We ran r2SCAN+rVV10 on ZnSe(110) (F-43m) on a MgSiAs<sub>2</sub>(110) (I-42d) substrate, fit 2 (remark: this method missed its lab check) and found that its valence-band offset (ZnSe minus MgSiAs<sub>2</sub>) is -0.39 eV and its conduction-band offset (ZnSe minus MgSiAs<sub>2</sub>) is -0.06 eV.